First-principles data

Within MACE-MPA-0 (machine-learned potential), SrAgPO4 in I-4 is found to have an elastic modulus C11 of 65.36 GPa, an elastic modulus C12 of 48.06 GPa, an elastic modulus C13 of 41.73 GPa, an elastic modulus C33 of 46.35 GPa and an elastic modulus C44 of -1.16 GPa.

Rb2Mg2H4ClF in I4/mmm was studied in LDA, where its atomic volume equals 15.0 Å3/atom.